Calculated properties

Q: What does r²SCAN give for a Ga atom (bonded to 4 O; 3.60 Å from the defect) at interstitial H (charge -1; as H on metal; nearest metals Ga at 1.8 Å, In at 2.0 Å, In at 2.1 Å, Ga at 3.0 Å and Ga at 3.6 Å) in non-crystalline In-Ga oxide of metal composition In:Ga = 1:2 (remark: such values missed their lab check; a learned potential made the glass; usually not the lowest form at this charge)?
A: The ⁷¹Ga quadrupole coupling constant (C_Q) is -17.0 MHz and the EFG tensor asymmetry is 0.24.

Task: estimate the DD-r2SCAN result for a nitrogen–vacancy defect pair (NO–VO) in alpha-Al2O3 (#167) (total spin moment of 0 μB in the +1 charge state and 1 μB in the 0 charge state) (remark: such barriers missed their lab check, and real ones can be far lower).
Answer: classical thermal barrier for electron capture from the 1D configuration-coordinate model, starting charge state +1 2.09 eV, Marcus barrier for conduction-band electron capture by the +1 charge state 1.81 eV, classical thermal barrier for hole capture from the 1D configuration-coordinate model, starting charge state 0 2.35 eV and Marcus barrier for valence-band hole capture by the 0 charge state 2.02 eV

Q: What does r²SCAN give for a Si vacancy near the interface of Si3N4 on Si(111) (4.6 Å into the Si from interface 1, at a site bonded to 4 Si) (remark: one site in one model; one charge is only metastable; a nearby site is lower; a lower state of another sort isn't counted; the same calculation in HSE06 missed its lab check)?
A: The (+2/+1) charge transition level above the Si VBM is -0.48 eV and the (+1/0) charge transition level above the Si VBM is -0.15 eV.

Task: estimate the r2SCAN with a full core hole result for an O atom (of a hydroxyl; neighbours Ga at 1.93 Å (which has 5 O), In at 2.21 Å (6 O), Ga at 2.34 Å (5 O); H at 0.983 Å; 0.98 Å from the defect) at interstitial H (charge +1; as a hydroxyl; nearest metals Ga at 2.4 Å, In at 2.6 Å, Ga at 2.8 Å, Ga at 2.9 Å and In at 3.0 Å) in non-crystalline In-Ga oxide of metal composition In:Ga = 2:1 (broadening of 1 eV, energy axis shifted so the ZnO peak matches experiment) (remark: such values missed their lab check; a learned potential made the glass).
Answer: oxygen K-edge XAS onset (0.25 Mb cross-section threshold) 533.70 eV, O K-edge XAS centroid (528–548 eV) 539.60 eV, position of the 1st of 2 absorption peaks at the O K edge 537.3 eV and position of the 2nd of 2 oxygen K-edge absorption peaks 539.4 eV

Task: estimate the ωB97M-V//ωB97X-D3(BJ) result for the gas-phase dissociation Zr(OMe)4(NHMe2) → Zr(OMe)4 + HNMe2 (remark: not checked against measurements).
Answer: bond strength (BDE, 0 K) 0.71 eV

Task: estimate the r2SCAN+rVV10 on rev-vdW-DF2 geometries result for an ordered monolayer of the phosphonic acid C12H24F3O3P (R-PO(OH)2 → RPO3H* + ½ H2, R = 12,12,12-trifluorododecyl) on bare Co(0001) (remark: this kind of calculation missed its lab check).
Answer: grafting density σ with minimum energy per molecule (σ = 3.17, 3.81 or 4.76) 3.81 molecules/nm²

Task: estimate the r2SCAN-D4//ωB97X-D3(BJ) result for an intermediate of the gas-phase ligand exchange CuI + Al(CH3)2Cl → CuCl + Al(CH3)2I (singlet, with both the old and the new bonds) (remark: not checked against measurements).
Answer: enthalpy relative to the separated reactants at 298 K -157.8 kJ mol⁻¹

Q: What does r2SCAN+rVV10//rev-vdW-DF2 give for the reaction Mo(C6H6)(CO)3* + O* → Mo(CO)3* + cyclo[CH(O)CHCHCHCHCH]* on Mo(110) precovered with 9.1 O per nm² (A = 1.75 nm²) (remark: the same calculation in rev-vdW-DF2 missed its lab check on clean surfaces' barriers; the path's real top is probably higher; only an estimate, as no saddle converged)?
A: The Ea relative to separately adsorbed reactants is 4.47 eV.

Task: estimate the HSE06 ΔSCF on r2SCAN geometries result for an In atom (neighbours O at 2.08, 2.12, 2.14 and 2.18 Å; H at 1.87 Å; nearest metal In at 3.10 Å; 1.87 Å from the defect) at an O vacancy holding two H (charge +2; as one H on metal and a hydroxyl; the missing O was bonded to 2 In and 2 Zn; nearest metals In at 2.1 Å, Zn at 2.1 Å, Zn at 2.4 Å, In at 2.8 Å and Zn at 3.0 Å) in non-crystalline In-Zn oxide of metal composition In:Zn = 1:2 (remark: not checked against measurements; a learned potential made the glass; without the cell's charged background, about 0.2 eV higher per unit of positive charge).
Answer: In 3d binding energy relative to the average for indium in the defect-free film 0.03 eV

Task: estimate the PBEsol on r2SCAN geometries result for B-for-Ru substitution in amorphous Ru72B28 (site-averaged) (remark: not checked against measurements; a learned potential made the glass; sites were chosen for an easy hop of the host's atom).
Answer: ΔE‡ for the hop into a neighboring Ru vacancy 0.97 eV

Task: estimate the RPBE on r2SCAN geometries result for Hf interstitial in a-Ni50Zr50 (relaxation started from the biggest holes in the network, averaged over sites) (remark: not checked against measurements; a learned potential made the glass; other atoms move most in some hops).
Answer: saddle-point solution energy of the lowest-barrier hop vs. bulk Hf 1.41 eV

Task: estimate the ωB97M-V/C-PCM//B3LYP-D4 result for the aqueous cleavage of the Si-Ge bond of SiH3-GeH3 (a cluster model of SiGe) by acid hydrolysis with H3O⁺ (3 further explicit waters, etchant at 1 mol/L, direct path with no adduct) (remark: this method missed its lab check; the change with temperature is unreliable; probably too high, as the hydronium must stay beside the bond; ωB97M-V's barriers for Ge and SiGe are far above those from measured etch rates).
Answer: decadic logarithm of the Eyring–Polanyi rate per bond in s⁻¹ at 80 °C with etchant at 1 mol dm⁻³ -14.2 and decadic logarithm of the Eyring–Polanyi rate per bond in s⁻¹ at 160 °C with etchant at 1 mol dm⁻³ -10.9

Q: What does r2SCAN on r2SCAN+rVV10 geometries give for a C atom (in a molecule with no bond to the surface; bonded to 2 H and 2 C; one of 2 alike) of intact adsorbed BuNH2 on α-cristobalite SiO2(101) with OSiMe3 and OH coverages of 2.4 and 2.4 nm⁻² (θ = 0.61 nm⁻²) (remark: one of several forms of this termination)?
A: The ground-state Bader charge of C is 0.04 e, the q_Bader(C) with the core hole (hole charge included) is -1.09 e, the Bader electrons gained by the adsorbate upon core-hole creation (overestimates the charge transfer) is 0.09 and the range of initial-state C 1s core-level shifts among like atoms (max − min) is 0.14 eV.

Q: What does DD-r2SCAN give for yttrium incorporated on the tin sublattice (YSn) in rutile SnO2 (#136) (total spin moment of 1 μB in the 0 charge state and 0 μB in the -1 charge state) (remark: such barriers missed their lab check, and real ones can be far lower)?
A: The classical thermal barrier for electron capture from the 1D configuration-coordinate model, starting charge state 0 is 0.36 eV.

Task: estimate the harmonic transition-state theory on RPBE//rev-vdW-DF2 result for the reaction CF3C(O)CC(CF3)O* → CF2C(O)CC(CF3)O* + F* on Al/Cu-terminated θ-CuAl2(101).
Answer: log10(k1/s⁻¹), forward step, T = 200 °C 9.2, log10(k1/s⁻¹), forward step, T = 300 °C 9.8, log10(k1/s⁻¹), forward step, T = 400 °C 10.2 and log10 of the reverse rate constant in s⁻¹ at 300 °C, per site at unit coverages -7.5

Task: estimate the HSE06 result for a beryllium–zinc defect pair (BeAl–ZnAl) in AlN (charge -1, spin 1/2, about Cs symmetry, nucleus: N with 3 Al at 1.85 to 1.88 Å and 1 Zn at 1.98 Å, 3.36 Å from the atom with the most spin, mean of 2 alike).
Answer: atomic p spin population ρp (PAW sphere) 0.028 electrons

Task: estimate the rev-vdW-DF2 result for AlH(CH3)2* → Al(CH3)2* + H* on Cl-precovered, Al-terminated Al3Ti(110) (10.0 Cl/nm²) (A = 1.4 nm²) (remark: the layer has a lower arrangement that the search missed; the barrier may be far too high, as the path may not begin at the reactant's lowest pose; the saddle has no imaginary mode on a rigid slab; the surface itself rearranges; may include a further rebuilding of the surface).
Answer: breaking Al-H bond distance at the TS 2.02 Å, total net Bader charge of the adsorbed species in the TS geometry 0.05 e and zero-point energy contribution to the forward activation barrier -0.01 eV

Q: What does RPBE give for InAs (#216) (constant hydrostatic P = 8 GPa, tension ∥ [100], other σij relaxed, σ and ε referenced to the state under P alone) (remark: not checked against measurements; in r2SCAN an instability sets in before the peak)?
A: The theoretical tensile strength, taken at the first true-stress peak is 14.0 GPa and the ε_eng at peak tensile stress is 27.5 %.

Q: What does DD-r2SCAN give for a boron–gallium defect pair (B_Ga–Ga_i) in GaN (most stable configuration of each charge state) (remark: not checked against measurements)?
A: The relaxation volume of the defect with charge 0 is 15.5 Å³, the biaxial strain coefficient of the formation energy, (001) plane, tensile strain positive, charge state q = 0 is -291 meV/%, the dE_f/dε for uniaxial stress ∥ [100] (ε > 0 in tension, q = 0, min. over orientations) is -117 meV/% and the dE_f/dε for uniaxial stress ∥ [100] (ε > 0 in tension, q = 0, max. over orientations) is -60 meV/%.

Q: What does DD-PBE0 on HSE06 geometries give for a copper–sulfur defect pair (CuZn–SO) in ZnO (charge +1, spin 1, about Cs symmetry, nucleus: Zn with 4 O at 1.94 to 2.03 Å, 3.03 Å from the atom with the most spin)?
A: The ⁶⁷Zn quadrupolar coupling constant CQ is 15.1 MHz and the net spin within the atom's Voronoi cell is 0.004 electrons.

Q: What does LAK on r2SCAN geometries give for an O atom (bonded to 2 In, 1 Ga and 1 Zn; to 2 In and 1 Ga without the defect; 2.91 Å from the defect) at interstitial H (charge +1; as a hydroxyl; nearest metals Zn at 2.6 Å, In at 2.6 Å, In at 2.7 Å, Zn at 2.9 Å and Ga at 3.2 Å) in amorphous InGaZnO4 generated with a cooling rate of 270 K/ps (remark: such values missed their lab check; a learned potential made the glass; includes a lasting rearrangement of the glass)?
A: The C_Q (e²qQ/h) of ¹⁷O is -2.85 MHz.

Task: estimate the r²SCAN result for a magnesium–scandium defect pair (MgSi–ScSi) in 4H-SiC (most stable configuration of each charge state) (remark: the spin is unsure; not checked against measurements).
Answer: acceptor ionization energy (-/0) 0.40 eV, shift per unit pressure of the (0/-1) defect level measured from the valence band edge, ET − EV -1 meV/GPa and pressure derivative of the (0/-1) level depth below the conduction-band minimum 3 meV/GPa

Task: estimate the r²SCAN result for an In atom (bonded to 6 O; to 5 O without the defect; 2.41 Å from the defect) at an O vacancy (charge +2; the missing O was bonded to 1 In and 2 Ga; nearest metals Ga at 1.7 Å, In at 2.4 Å, Ga at 2.9 Å, Ga at 3.0 Å and In at 3.4 Å) in a-In–Ga–Zn–O with cation ratio In:Ga:Zn = 3:2:1 (remark: such values missed their lab check, which had only other elements; a learned potential made the glass; includes a lasting rearrangement of the glass).
Answer: C_Q (e²qQ/h) of ¹¹⁵In -148 MHz and EFG tensor asymmetry 0.45

Q: What does r2SCAN+rVV10 give for the band of the symmetric Mo-F stretch of F bonded to Mo (one mode per cell) at the reacting site before the step O-MoF5* + H2O → O-MoF4(OH)* + HF (earlier: MoF6 binds at O-H and loses F as HF) on OH-covered monoclinic HfO2(-111) (2.3 terminal OH nm⁻², 2.3 bridging OH nm⁻²) (simulation cell of 1.3 nm²) (remark: not checked against measurements; other bonds also changed, which the equation doesn't show)?
A: The IIR per cell (E ⊥ surface) is 130 km/mol.

Q: What does HSE06 give for V_O+H near the SiO2/4H-SiC polar-face interfaces (depth 5.0 Å in a-SiO2 from interface 1, on Si-face 4H-SiC (0001)) (remark: one site in one model; the passivant doesn't stay bonded at the defect; its depth differs with its charge; this method missed its lab check)?
A: The Fermi-contact term A_iso for Si-29, atom of highest spin density, q = +2 is -1145.6 MHz.

Q: What does PBE0-D3(BJ)//ωB97X-D3(BJ) give for the gas-phase oxidative addition WCp2 + GeH4 → WH(GeH3)Cp2 (remark: the same calculation in ωB97M-V missed its lab check on transition metals' reaction enthalpies; strong spin-orbit coupling is left out)?
A: The reaction enthalpy ΔHr (298 K) is -200.7 kJ mol⁻¹.

Task: estimate the HISS result for an aluminum–oxygen defect pair (Al_Si–O_i) in Si (total spin moment of 1 μB in the 0 charge state and 0 μB in the -1 charge state) (remark: one charge is never the lowest (negative U)).
Answer: mass-weighted displacement ΔQ between charge states 0 and -1 1.90 amu^½ Å and max. atomic displacement, 0/-1 0.26 Å

Q: What does HSE06 give for a •N≡Si2Ga dangling bond with an added F, near the interface of Si3N4 on polar-face GaN (GaN(0001)/a-Si3N4, Ga face, interface 1, distance 1.3 Å into a-Si3N4) (remark: one site in one model; the site was built around H, so may be tight; a lower structure may be missing; the passivant doesn't stay bonded at the defect; the defect moves or rebonds away from this site; not checked against measurements)?
A: The F binding energy (positive if bound) relative to interstitial F 4.7 Å into amorphous Si3N4, Fermi level at mid-gap of GaN is -0.24 eV and the binding energy of F relative to an interstitial F 4.7 Å into the amorphous Si3N4, EF at the conduction-band minimum of GaN (positive = bound) is -0.24 eV.

Task: estimate the DD-RSH-CAM result for a platinum interstitial (Pt_i) in tetragonal perovskite TiBaO3 (remark: the perfect host is probably unstable at 0 K; a lower state may be missing; this method missed its lab check on levels).
Answer: luminescence band width at room temperature for capture of an electron by the defect with charge +3 0.72 eV

Task: estimate the PBE0-D3(BJ)/SMD//B3LYP-D4 result for neutral hydrolysis in water of the Hf–O bond in the Hf silicate cluster model Hf(OSiH3)2(OH)–OSiH3 (neat H₂O, hydrolytic route, 3 added explicit H₂O) (remark: this method missed its lab check; includes the metal's uptake of water; the metal may hold too few waters; forms with a further bridge, which can be much lower, were left out).
Answer: ΔG of the reactant complex vs. separated reactants (25 °C) -31.0 kJ mol⁻¹, Gibbs free energy of activation for Hf–O bond cleavage at 25 °C relative to the separated reactants 19.0 kJ mol⁻¹ and ΔG(separated reactants → product complex) at 25 °C -13.9 kJ mol⁻¹

Task: estimate the optB88-vdW//rev-vdW-DF2 result for Al(CH3)ClI* → AlClI* + CH3* on aluminum-terminated D0₂₃-phase ZrAl3(110) (remark: the same calculation in rev-vdW-DF2 missed its lab check).
Answer: activation barrier relative to the adsorbed reactant 0.27 eV and transition-state energy referenced to the vapour-phase reactant -1.73 eV

Q: What does optB88-vdW//rev-vdW-DF2 give for CH3CHI(ads) on Ir(111) at a preadsorbed hfac coverage of 1.9 nm⁻² (1.61 nm² cell, hfac: hexafluoroacetylacetonate) (remark: the same calculation in rev-vdW-DF2 missed its lab check on clean surfaces)?
A: The formation energy referenced to gas-phase CH4, HI and H2 is 0.55 eV.